First-principles data

Calculations on Ag$_{2}$MgGeS$_{4}$ in I$\bar{4}$ with at 0 K, r2SCAN yield a largest component of the clamped Pockels tensor of 2.95 pm/V, a clamped n³r/ε in the optimal direction (ε parallel to the applied field) of 4.94 pm/V and a highest clamped EO figure of merit n³r of 40.3 pm/V.
With at 0 K, r2SCAN+rVV10, we obtain for Mg$_{3}$HgTe$_{4}$ in P$\bar{4}$3m a largest component of the clamped Pockels tensor of 7.37 pm/V, a highest clamped EO figure of merit n³r of 116.2 pm/V and a clamped n³r/ε in the optimal direction (ε parallel to the applied field) of 11.65 pm/V.